First-principles data

ScHf3Te8 in C2/m by rev-vdW-DF2 → density of states N(E) averaged over approximately E_F ± 0.4 eV 0.277 states/eV per atom
Ti2NbIn in P4/mmm, In(Nb)[0], 32-atom cell by HSE06 hybrid DFT → density of states N(E) averaged over approximately E_F ± 0.4 eV 0.680 states/eV per atom
W2Mo8Cr(0 0 1) surface in C2/m, 13.4 Å film by HSE12 → E_vac − E_F 3.75 eV
CdO(0001) surface in P63/mmc, 9.5 Å film by TASK → calculated smallest valence-to-conduction band gap at the same k-point 1.541 eV [observed: bulk CdO (rocksalt, Fm-3m): smallest direct gap = 2.35 eV (direct optical gap)]
SrCaCr2O8 in I-4m2, F(i)[0], 36-atom cell, from the pure elements by DFT (PBEsol) → defect formation energy 0.19 eV
YScFe2CGe2 in Cm by HSE06 hybrid DFT → density of states N(E) averaged over approximately E_F ± 0.2 eV 0.373 states/eV per atom
Lu3AlO6 in R-3, v(Al)[0] (site 2 of 2), 40-atom cell, from the pure elements by HSE06 hybrid DFT (remark: doubtful: it includes the strain energy of another functional's geometry) → defect formation energy 14.74 eV
Zr3Ni8Al in Cm, v(Ni)[0] (site 1 of 4), 36-atom cell, from the pure elements by HSE06 hybrid DFT (remark: doubtful: it includes the strain energy of another functional's geometry) → defect formation energy 1.34 eV
BaCuSn in P-6m2, Co(Cu), 1 in 8 by DFT (PBEsol) → density of states N(E) averaged over approximately E_F ± 0.4 eV 0.740 states/eV per atom, near-E_F spin polarization -5.84 %, total spin moment m_s of the cell 2.135 μB, maximum site-projected spin moment 1.361 μB
awaruite (Ni3Fe), Pd(Fe), 1 in 8 by DFT (PBEsol) → substitutional energy 0.51 eV
CsBaIrH6 in F-43m, (110) surface, 8.8 Å film by rSCAN → EA 1.50 eV
RuCo2Ni3Al6(1 0 0) surface in P2/m, 18.1 Å film by HSE06 hybrid DFT (remark: doubtful) → E_vac − E_F 4.50 eV
Hf4O in C2/c by r2SCAN+SOC → density of states N(E) averaged over approximately E_F ± 0.4 eV 0.536 states/eV per atom
NbVP in P31m, W(V), 1 in 9 by r2SCAN+rVV10 → density of states N(E) averaged over approximately E_F ± 0.4 eV 0.513 states/eV per atom
La8Bi3Te4Se in R-3m by optB86b-vdW → density of states N(E) averaged over approximately E_F ± 0.4 eV 0.605 states/eV per atom
Y3Sc7(0 1 0) surface in C2/m, 7.0 Å film by HSE06 hybrid DFT → E_vac − E_F 2.74 eV
Ti3CrN4 in R-3m by PET-OMat-S (machine-learned potential) → G_VRH 141.6 GPa, E_VRH 357.2 GPa, elastic modulus C11 445.7 GPa, elastic modulus C12 155.0 GPa, elastic modulus C13 163.1 GPa, elastic modulus C33 396.5 GPa
Ag7Cu2(1 0 0) surface in C2/m, 8.6 Å film by HSE06 hybrid DFT → E_vac − E_F 4.05 eV
Sc3ZnAl2 in P4/mmm, (110) surface, 7.0 Å film by DFT (PBEsol) (remark: doubtful: the cells may differ in a second way, such as a distortion that only some of them made, so their differences needn't come from the stated change) → E_vac − E_F 3.96 eV
ZrTiSi, (001)-oriented film, about 7 Å thick (on the ordered crystal's own axes), with Hf for the outermost Zr by DFT (PBEsol) → E_vac − E_F 3.44 eV
Pt2SnBi(11-20) surface in P-6m2, 10.6 Å film by HSE06 hybrid DFT → E_vac − E_F 4.51 eV
Mg5La6Ag in Cmmm, Ag(La)[0] (14-fold site), 36-atom cell, from the pure elements by r2SCAN meta-GGA → defect formation energy 1.08 eV
YMnFeSi2(1 0 0) surface in I-4m2, 3.8 Å film by r2SCAN meta-GGA (remark: doubtful: it includes the strain energy of another functional's geometry) → surface energy per unit area 1.88 J m⁻²
BiSb3V4O16 in P2 by r2SCAN meta-GGA (remark: doubtful: the cell and its end members may not have kept one structure) → alloy formation enthalpy from the Pbcn parent compounds BiVO4 and SbVO4 2.077 meV atom⁻¹
Ba2Ir3O8(1 1 0) surface in C2/m, 5.6 Å film by r2SCAN+D3(BJ)-ATM → E_vac − E_F 3.22 eV
CdAs2(0 0 1) surface in P21/c, 4.1 Å film by r2SCAN meta-GGA → surface energy per unit area 0.42 J m⁻²
NiIn6 in P4/mmm, Al substituting for In (site 3 of 3), 1 in 24 by HISS → density of states N(E) averaged over approximately E_F ± 0.4 eV 0.380 states/eV per atom
YLuCl2Br4 in C2 by HSE06+D3(BJ) → calculated E_g 5.15 eV
BaAuO2(11-20) surface in P63/mmc, 10.5 Å film by r2SCAN+D3(BJ) → E_vac − E_F 4.53 eV
1T-NbS2 in P-3m1, Au(Nb), 1 in 9 by OFR2 → density of states N(E) averaged over approximately E_F ± 0.4 eV 0.498 states/eV per atom
ordered Ba0.5Sr0.5Al(1 1 0) surface in Cmcm, 4.4 Å film by MS1 → density of states N(E) averaged over approximately E_F ± 0.2 eV 0.711 states/eV per atom
In2BiTe(0 0 1) surface in Cmcm, 12.3 Å film by WC → E_vac − E_F 4.03 eV